gaseous ScOCl, name: chlorooxoscandium | binary-encounter-Bethe (BEB) theory on G0W0 levels//ωB97X-D3(BJ) (remark: not checked against measurements) | total electron-impact ionization cross section at 12 eV 0.468 Å² | total electron-impact ionization cross section at 15 eV 2.06 Å² | total electron-impact ionization cross section at 20 eV 4.21 Å² | total electron-impact ionization cross section at 30 eV 6.84 Å² | total electron-impact ionization cross section at 50 eV 8.94 Å² | total electron-impact ionization cross section at 70 eV 9.43 Å²